Simulation summary

We ran r2SCAN+rVV10 on ZnO(101̄0)-supported Bi_4 (clean surface, wurtzite phase) (energetically preferred 3D or upright adsorption geometry) and found that its minimum Bi–Bi distance within the cluster is 2.92 angstrom, its d_min to surface O is 2.74 angstrom, its cluster net charge from Bader analysis is 0.51 e, its cluster-projected net spin moment, Hirshfeld scheme is 0.0 μB and its E_adh (vs. isolated cluster at its as-adsorbed geometry, positive if bound) is 2.05 eV.
We ran r2SCAN+rVV10 on Bi_2 cluster on monolayer WS₂ (lowest-energy flat-lying configuration) and found that its minimum Bi–Bi distance within the cluster is 2.67 angstrom, its d_min to surface S is 3.59 angstrom, its cluster net charge from Bader analysis is 0.11 e, its cluster-projected net spin moment, Hirshfeld scheme is 0.0 μB and its E_adh (vs. isolated cluster at its as-adsorbed geometry, positive if bound) is 0.39 eV.
When Bi cluster with 5 atoms on Ag(111) (energetically preferred 3D or upright adsorption geometry) is calculated with r2SCAN+rVV10, the minimum Bi–Bi distance within the cluster is 3.01 angstrom, the d_min to surface Ag is 2.86 angstrom, the cluster net charge from Bader analysis is 0.40 e, the cluster-projected net spin moment, Hirshfeld scheme is 0.0 μB and the E_adh (vs. isolated cluster at its as-adsorbed geometry, positive if bound) is 5.79 eV.